Computed values

crystal; space group; system; theory; WF [eV]
ScCo3Zn9 (001); C2/m, monoclinic; -; r2SCAN; 4.22
Fe2RhB2 (201); P4/mbm, tetragonal; -; r2SCAN; 4.95
Sc4TiCo5 (110); P4/mmm, tetragonal; -; r2SCAN+rVV10; 4.20
W11Al4; P42/mnm; (310) surface; r2SCAN; 4.49